SnGeCSi5 in P1; DFT-r2SCAN; DOS near E_F (about ±0.4 eV): 0.122 states/eV per atom
Al3GaP3As in Amm2; DFT-PBEsol; highest phonon frequency at q = 0 for the cell used in the calculation: 428.1 cm⁻¹; mixing enthalpy with respect to Amm2 Ga4P3As and Amm2 Al4P3As: -1.636 meV per atom
TiTaNb2N4 in P3m1, zirconium-on-tantalum substitution, substitution level 1/4; DFT-PBEsol; energy of substitution: -0.9 eV
TiVGeSi3 in C2; DFT-PBE; a: 4.766 Å; unit cell dimension b: 8.248 Å; unit-cell edge length c: 4.887 Å; calculated density: 5.057 g cm⁻³; mean nearest-neighbour (NN) spacing: 2.531 Å; cell angle beta (conventional cell): 119.0 deg